Simulation summary

cubic AlMo₃ [Fm3̄m, #225] | r2SCAN | bulk modulus 228 GPa
monoclinic Ga₃PAs₂ [C2/c, #15] | PBEsol | computed band gap 0.00 eV
AgAuCu4 [C2/m] | r2SCAN | density of states within about 0.4 eV of the Fermi level 0.268 states/eV per atom
trigonal Sn₃Zr₂SSe₉ [P3m1, #156], uniaxial [112̄0] strain of +3%, laterally clamped | r²SCAN+D3(BJ) | energy relative to the unstrained cell 7.687 meV/atom | uniaxial stress, positive in tension 3.149 GPa
AgAlIBr3 [P1] | MS2 | electron effective mass 0.39 m_e
trigonal Ge₄SiC [P3m1, #156] | WC (remark: doubtful: it includes the strain energy of another functional's geometry) | formation energy 0.43 eV/atom
monoclinic SiO₂ (silicon dioxide) [C2, #5] | WC (remark: doubtful) | hole mass (harmonic mean over directions) 4.610 m_e
Cd2SnCuO4 [Imm2] | MACE-MPA-0 (machine-learned potential) | formation energy -0.94 eV/atom
Pd4Cu3Pb [I4/mmm] | LDA (remark: doubtful: it includes the strain energy of another functional's geometry) | formation energy -0.11 eV/atom
monoclinic Ti₄AsSb₂Bi [P2/m, #10] | PBEsol | volume 20.4 Å³/atom
rhombohedral Nb₇Ni [R3̄m, #166], using the Nb₇Pt cell parameters | vdW-DF2 | density of states within about 0.4 eV of the Fermi level 1.040 states/eV per atom
rhombohedral NaLaAg₂Cl₆ [R3, #146], under 6 GPa | G0W0+BSE (remark: doubtful) | binding energy of the lowest direct exciton 0.713 eV | energy of the lowest bright exciton 4.550 eV | refractive index at 589 nm with excitons 1.863
orthorhombic Cu₂SiS₂Te [Imm2, #44] | PBEsol | lowest optical phonon at the zone centre (negative if imaginary) 68.61 cm⁻¹
rhombohedral ZnLa₂MnO₆ [R3̄, #148] | PBEsol | elastic constant C11 246.3 GPa | elastic constant C12 162.5 GPa | elastic constant C13 117.4 GPa | elastic constant C33 283.6 GPa | elastic constant C44 33.49 GPa | largest spin moment on one atom 2.487 μB
La3Ni2S6 [I4/mmm], -1.2% biaxial strain in the (001) plane | r2SCAN | strain normal to the (001) plane 0.747 %
cubic CrRu₃ [Pm3̄m, #221] | PBEsol | elastic constant C44 239.9 GPa | Poisson's ratio (Hill average) 0.266 | longitudinal speed of sound in a polycrystal 7.040 km/s | transverse speed of sound in a polycrystal 3.977 km/s | elastic Debye temperature 561.1 K